Q: What does derived from the RPA on the spins' coupling (on r2SCAN+U's orbitals) give for Fe(AsF6)2F (space group Pnma)?
A: The lead of the best antiparallel order over parallel spins by the RPA is 28 meV per magnetic atom.

Task: estimate the derived from the RPA on the spins' coupling (on r2SCAN+U's orbitals) result for 4H-BaMnO3 (space group P63/mmc).
Answer: lead of the best antiparallel order over parallel spins by the RPA 99 meV per magnetic atom